hexagonal Zr3Co2PtAl3 intermetallic (space group P-62m, No. 189)
functional: r²SCAN
magnitude of e²qQ/h at the Co site: 99.7 MHz
highest-frequency Co NQR line: 21.4 MHz
electric field gradient Vzz at Al: 1.26 ×10²¹ V/m²
ηQ(Al): 0.12
magnitude of e²qQ/h at the Al site: 4.46 MHz
highest-frequency Al NQR line: 1.33 MHz

orthorhombic hafnium zirconium gold nitride (HfZrAuN) (space group Cmcm, No. 63)
functional: r²SCAN
magnitude of e²qQ/h at the Zr site: 18.0 MHz
highest-frequency Zr NQR line: 4.99 MHz
electric field gradient Vzz at N: 0.39 ×10²¹ V/m²
ηQ(N): 0.08
magnitude of e²qQ/h at the N site: 0.195 MHz
highest-frequency N NQR line: 0.150 MHz

V2PdPt3 (space group Cmmm)
functional: r²SCAN
magnitude of e²qQ/h at the Pd site: 71.5 MHz
highest-frequency Pd NQR line: 19.9 MHz

tetragonal CaSc2Cu3 intermetallic (space group P4/mmm, No. 123)
functional: r²SCAN
magnitude of e²qQ/h at the Sc site: 7.63 MHz
highest-frequency Sc NQR line: 1.63 MHz

trigonal RbNaTeBr6 (space group P312, No. 149)
functional: r2SCAN+rVV10
magnitude of e²qQ/h at the Br site: 291 MHz
highest-frequency Br NQR line: 146 MHz

orthorhombic strontium indium gallium oxide (Sr2InGaO5) (space group Cmc21, No. 36)
functional: r²SCAN
magnitude of e²qQ/h at the Ga site: 13.2 MHz
highest-frequency Ga NQR line: 7.11 MHz

orthorhombic barium magnesium phosphide (BaMg2P2) (space group Fddd, No. 70)
functional: r2SCAN+rVV10
magnitude of e²qQ/h at the Mg site: 3.17 MHz
highest-frequency Mg NQR line: 0.872 MHz
electric field gradient Vzz at P: -1.07 ×10²¹ V/m²
ηQ(P): 0.68

monoclinic scandium hafnium niobium carbide (ScHf2NbC4) (space group P2/m, No. 10)
functional: r²SCAN
magnitude of e²qQ/h at the Nb site: 26.2 MHz
highest-frequency Nb NQR line: 4.21 MHz